{"compound": "Li2RhPtGa4", "space_group": "R-3m", "system": "C_{i}^×, relative to the pure elements, supercell of 32 atoms", "method": "PET-OMat-S (machine-learned potential)", "formation energy [eV]": 3.11}
{"compound": "Na3Cl2I", "space_group": "P-3m1", "system": "H_{i}^×, +2.4% biaxial strain in the (0001) plane of the ordered structure, 24-atom supercell, referenced to the pure elements", "method": "DFT-PBE", "formation energy [eV]": 2.26}
{"compound": "TiMo", "space_group": "Cmmm", "system": "V_{Mo}^×, supercell of 32 atoms, under titanium-rich conditions", "method": "DFT-PBEsol", "formation energy [eV]": 2.81}
{"compound": "ZrTiN2", "space_group": "C2/m", "system": "neutral Ti vacancy (site 2 of 2), 24-atom cell, from the pure elements", "method": "BLYP", "remark": "doubtful: it includes the strain energy of another functional's geometry", "formation energy [eV]": 2.12}
{"compound": "BiSb3Te6", "space_group": "Cm", "system": "V_{Te}^× (site 2 of 6), relative to the pure elements, supercell of 30 atoms", "method": "DFT-PBE", "formation energy [eV]": 1.20}
{"compound": "HfZr3O8", "space_group": "P-42m", "system": "neutral O vacancy (next to 1 Hf and 1 Zr), 24-atom cell, from the pure elements", "method": "DFT-PBEsol", "formation energy [eV]": 6.10}
{"compound": "Hg4STe3", "space_group": "Pmm2", "system": "H_{i}^×, relative to the pure elements, supercell of 32 atoms", "method": "DFT (LDA)", "remark": "doubtful: it includes the strain energy of another functional's geometry", "formation energy [eV]": 0.65}
{"compound": "Hf2ZrNbO8", "space_group": "Amm2", "system": "V_{O}^× (site 4 of 6), relative to the pure elements, supercell of 24 atoms", "method": "SevenNet-0 (machine-learned potential)", "formation energy [eV]": 5.12}
{"compound": "In6Ga2PAs7", "space_group": "Pm", "system": "neutral Li interstitial, 32-atom cell, from the pure elements", "method": "DFT-PBEsol", "remark": "doubtful", "formation energy [eV]": -0.27}
{"compound": "tetrataenite (NiFe)", "system": "V_{Ni}^×, supercell of 32 atoms, under iron-rich conditions", "method": "DFT-r2SCAN", "formation energy [eV]": 1.87}
{"compound": "Si4GeC3", "space_group": "P-43m", "system": "V_{Ge}^×, relative to the pure elements, supercell of 32 atoms", "method": "DFT-PBEsol", "remark": "doubtful: it includes the strain energy of another functional's geometry", "formation energy [eV]": 1.54}
{"compound": "Ge5Si", "space_group": "P63mc", "system": "neutral Li interstitial, 48-atom cell, Ge-rich", "method": "DFT-PBE", "formation energy [eV]": -0.02}
{"compound": "IrWO5", "space_group": "Amm2", "system": "Ir_{W}^×, relative to the pure elements, supercell of 28 atoms", "method": "DFT-PBEsol", "formation energy [eV]": 5.29}
{"compound": "trigonal Te", "space_group": "P3121", "system": "neutral Te vacancy, 27-atom cell, from the pure elements", "method": "SevenNet-l3i5+D3(BJ) (machine-learned potential)", "formation energy [eV]": 0.65, "experiment": "Te (P3121): vacancy formation energy 0.8 eV (single crystal, approximate, from quenched-in acceptor concentration attributed to vacancies, quenching)"}
{"compound": "CsCl-type TlI", "space_group": "Pm-3m", "system": "neutral I interstitial, 32-atom cell, I-rich", "method": "DFT (LDA)", "formation energy [eV]": 1.12}
{"compound": "Ni3AgCu2Sn2", "space_group": "Cmmm", "system": "V_{Sn}^× (site 1 of 2), relative to the pure elements, supercell of 32 atoms", "method": "DFT-r2SCAN", "formation energy [eV]": 1.89}